- Ni at the Σ5(001) twist GB in fcc Rh, Rh-site substitution, solute areal density 2.77 nm⁻²: r2SCAN + Landauer transport (remark: this method missed its lab check on pure metals' clean boundaries; what a magnetic solute adds depends strongly on the functional; the functionals differ on the solute's moment; may not be converged) spin-up RA product 0.982 fΩ m², spin-down specific resistance 0.855 fΩ m²